1. rutile cell of 16 TiO2 formula units with 2 Ti replaced with Nd and 1 O atom removed, lowest in energy of the configurations sampled, zero-stress P1 structure, undistorted rutile axes a ≤ b, monodomain at 0 K with strain held fixed: r2SCAN+rVV10 with PBEsol's Born charges and ε∞ (remark: this method missed its lab check; the rutile cell is partly reconstructed; the rutile cell can't hold a distortion that may lower it; the cell is polar, so this may be a frozen ferroelectric's response; undoped rutile TiO2 comes out much too soft) mean static relative permittivity 67.9, static κ along the a axis 43.9, static κ along the b axis 56.5, c-axis static dielectric constant 103
2. a-InGaZnO (In:Ga:Zn = 2:1:1), Zn atom (bonded to 4 O; 2.60 Å from the defect) at an O vacancy holding one H (charge +1; as H on metal; the missing O was bonded to 3 In and 1 Zn; nearest metals In at 1.9 Å, In at 2.5 Å, Zn at 2.6 Å, In at 2.7 Å and In at 3.3 Å): r2SCAN meta-GGA (remark: such values missed their lab check; a learned potential made the glass; includes a lasting rearrangement of the glass) electric quadrupole interaction constant C_Q(⁶⁷Zn) -28.6 MHz, asymmetry parameter η of the electric field gradient tensor 0.74